Within r²SCAN+rVV10, orthorhombic AgCuS (110) covered by cubic NaCl (100), coincidence cell 2 is found to have an ideal work of separation (W_sep) of 0.456 J/m^2, a smallest cross-interface atomic separation of 2.34 Å and a dipole potential step across the interface of -0.847 eV.

Within r²SCAN, Re on InGaAs2(001) is found to have an interface energy of 1.40 J/m^2.

tetragonal BaZrN2 (001) covered by rock-salt LiF (100) was studied in r²SCAN+rVV10, where its ideal work of separation (W_sep) equals 0.493 J/m^2, its smallest cross-interface atomic separation equals 2.18 Å and its dipole potential step across the interface equals 1.36 eV.

a PtSeTe/WS2 van der Waals heterostructure was studied in HSE06 with r²SCAN's spin-orbit shift, where its calculated energy gap of WS2 equals 2.04 eV and its calculated energy gap of PtSeTe equals 1.13 eV.

Sc6In2O (#164) was studied in r²SCAN, where its largest local moment equals 0.27 Bohr magnetons, its magnetization equals 0.23 T, its magnitude of the spin polarisation of the Fermi-level density of states equals 53 % and its energy change from FM to the most stable non-FM ordering equals 15 meV per magnetic atom.

the cubic BaF2 (110)/cubic BAs (110) interface was studied in r²SCAN+rVV10 with HSE06 band edges, where its valence band offset (BaF2 relative to BAs) equals -3.17 eV and its conduction band offset (BaF2 relative to BAs) equals 3.91 eV.

cubic CdS (110) covered by cubic KZnF3 (110) was studied in r²SCAN+rVV10, where its ideal work of separation (W_sep) equals 0.871 J/m^2, its smallest cross-interface atomic separation equals 2.44 Å and its dipole potential step across the interface equals -0.123 eV.

Within r²SCAN, CoNi3 (#51) is found to have a mass per unit volume of 9.23 g/cm3, an energy relative to the most stable decomposition products of 31 meV per atom, an atomization energy per atom of 4.65 eV atom⁻¹ and a DOS(E_F) of 1.11 per eV per atom.

the orthorhombic LaScO3 (100)/rhombohedral BaTiO3 (11-20) interface was studied in r²SCAN+rVV10 with HSE06 band edges, where its valence band offset (LaScO3 relative to BaTiO3) equals -0.0395 eV and its conduction band offset (LaScO3 relative to BaTiO3) equals 2.13 eV.

the HfN (100)–ML MoTe2 interface was studied in r²SCAN+rVV10, where its unrelaxed work of separation W_sep equals 1.56 J/m^2, its monolayer–substrate separation equals 3.02 Å, its work function Φ of the contact equals 2.30 eV and its vacuum level change (sheet-covered minus bare surface) equals 1.93 eV.

Within r²SCAN+rVV10 with HSE06 band edges, fcc Pt (110)/orthorhombic Ag2GeO3 (001) (remark: this method failed a lab check: a barrier's change between two metals on one substrate) is found to have an E_c − E_F at the interface of 0.422 eV and an E_F − E_v at the interface of 0.817 eV.

V2WC3 (#194) (partner: Ru(0001)) was studied in r²SCAN+rVV10, where its W_ad on Ru(0001) (r²SCAN+rVV10) equals 4.24 J/m^2.

the YLu0.75Sc0.25O3–LaSc0.5Al0.5O3 heterointerface (substrate: LaSc0.5Al0.5O3(001)) was studied in a dielectric-dependent hybrid + spin-orbit coupling, where its valence band offset (YLu0.75Sc0.25O3 relative to LaSc0.5Al0.5O3) equals 0.585 eV, its calculated energy gap of YLu0.75Sc0.25O3 equals 6.35 eV and its calculated energy gap of LaSc0.5Al0.5O3 equals 6.40 eV.

Zr2CuAl8 (#123) was studied in PBEsol, where its K_0 equals 105 GPa.

In0.8125Ga0.1875As/In0.1875Al0.8125As0.8125Sb0.1875 on In0.375Al0.625As(001) was studied in HSE06 + spin-orbit coupling, where its conduction band offset (In0.1875Al0.8125As0.8125Sb0.1875 relative to In0.8125Ga0.1875As) equals 0.971 eV, its valence band offset (In0.8125Ga0.1875As relative to In0.1875Al0.8125As0.8125Sb0.1875) equals 0.343 eV, its calculated energy gap of In0.8125Ga0.1875As equals 0.433 eV and its calculated energy gap of In0.1875Al0.8125As0.8125Sb0.1875 equals 1.75 eV.

Within r²SCAN+rVV10, cubic Sc2O3 (100) covered by cubic CaO (100) is found to have an ideal work of separation (W_sep) of 1.36 J/m^2, a smallest cross-interface atomic separation of 1.98 Å and a dipole potential step across the interface of -0.116 eV.

Within r²SCAN, ordered ZnTe0.25S0.75 (#121) is found to have a cell volume per atom of 21.6 A^3/atom.

PbTiO3/NaTa0.25Sb0.75O3 on CaTiO3(001) was studied in a dielectric-dependent hybrid + spin-orbit coupling, where its valence band offset (PbTiO3 relative to NaTa0.25Sb0.75O3) equals 2.30 eV, its calculated energy gap of PbTiO3 equals 2.16 eV and its calculated energy gap of NaTa0.25Sb0.75O3 equals 4.85 eV.

Within r²SCAN, YU2C3 (#139) is found to have a K_0 of 149 GPa.

Pnma NiGe(011) on P63mc CdS(10-10) was studied in r²SCAN+rVV10, where its smallest cross-interface atomic separation equals 2.33 Å and its dipole potential step across the interface equals -0.204 eV.

Within r²SCAN+rVV10 with HSE06 band edges, the fluorite CaF2 (111)/tetragonal ScPO4 (100) interface is found to have a valence band offset (CaF2 relative to ScPO4) of -1.26 eV and a conduction band offset (CaF2 relative to ScPO4) of 1.52 eV.

Fm-3m SrF2(111) on R-3m RbLuSe2(0001) was studied in r²SCAN+rVV10, where its ideal work of separation (W_sep) equals 0.223 J/m^2, its smallest cross-interface atomic separation equals 3.03 Å and its dipole potential step across the interface equals 0.760 eV.

Within r²SCAN, CdZnOS (Pca21) is found to have a calculated energy gap of 1.51 eV.

Cr3N2 (#139) (spin-restricted) was studied in r²SCAN+rVV10, where its E_form equals -0.33 eV atom⁻¹.

Within HSE06 + spin-orbit coupling, the Ga0.875In0.125N–GaN heterointerface (substrate: In0.375Al0.625N(0001)) (remark: this method failed a lab check: barrier for holes) is found to have a valence band offset (Ga0.875In0.125N relative to GaN) of -0.0138 eV.

Within r²SCAN+rVV10, half-Heusler YPtSb (110) covered by rock-salt NaI (110), coincidence cell 3 is found to have an ideal work of separation (W_sep) of 1.01 J/m^2, a smallest cross-interface atomic separation of 3.07 Å and a dipole potential step across the interface of -0.880 eV.

the Zr/Si (001) contact was studied in r²SCAN, where its interface energy equals -3.03 J/m^2.

Within r²SCAN+rVV10 with HSE06 band edges, the VS2–ML PtSe2 interface (remark: this method failed a lab check: a barrier's change between two contacts, against spectra) is found to have an E_c − E_F at the interface of 1.21 eV and an E_F − E_v at the interface of 0.533 eV.

Within r²SCAN+rVV10, P6/mmm TiB2(10-12) on P42/mnm SnO2(100) is found to have a smallest cross-interface atomic separation of 1.38 Å and a dipole potential step across the interface of -2.57 eV.

Within r²SCAN+rVV10, Ir (001)/LiTaO3 (10−10) (lithium niobate type) (remark: this method failed a lab check: a work of adhesion's change between two substrates) is found to have a separation work of 1.48 J/m^2, a work of adhesion W_ad (at most 2γ_metal) of 1.48 J/m^2 and a contact angle (CA) of 126 deg.

Within HSE06, ordered Ga0.875Al0.125Sb (#216) is found to have a smallest vertical energy difference, up to 5 eV, between the electron band and the next band near the conduction band edge in HSE06 of 0.03 eV.

cubic Rb2SnCl6 (111) covered by fcc Pt (111) was studied in r²SCAN+rVV10, where its smallest cross-interface atomic separation equals 3.02 Å and its dipole potential step across the interface equals 1.18 eV.